When C$_2$HgN$_2$O$_2$ in C2/m, No. 12 is calculated with r2SCAN+D3(BJ), the electron effective mass m* is 2.17 mₑ.

When Bi$_2$O$_2$Te in I4/mmm, No. 139 (+2.4% biaxial strain in (100), no Poisson relaxation) is calculated with SCAN+rVV10, the density of states within about 0.2 eV of the Fermi energy is 0.054 states/eV per atom, the elastic strain energy is 11.10 meV/atom and the average of the two in-plane principal stresses (tension taken as positive) is 3.760 GPa.

We ran HSE06+D3(BJ) on C16H4Cl4N4 in P-1 (remark: doubtful: it includes the strain energy of another functional's geometry) and found that its formation energy from the elements is 0.12 eV per atom.

We ran HSEsol on NdAlH$_6$ in R$\bar{3}$m, No. 166 (remark: not the ground state) and found that its magnetization M is 0.38 μ_B/atom.